Simulation summary

Formula, Symmetry, Functional, CIELAB lightness L*, "CIELAB a* (+ red, − green)", Colour coordinate b*, C*
SrPd8Ga4 intermetallic, "I4/mmm, no. 139", r²SCAN, 79, 0.00, 2, 2
Ca2RuSn3 intermetallic, "P6_3/mmc, no. 194", r²SCAN, 81, 0.00, 3, 3
V4Mn5Al intermetallic, "P4/mmm, no. 123", r²SCAN, 74, 1, 0.00, 1
Y4RuAl, C2/c, r²SCAN, 75, 1, 0.00, 1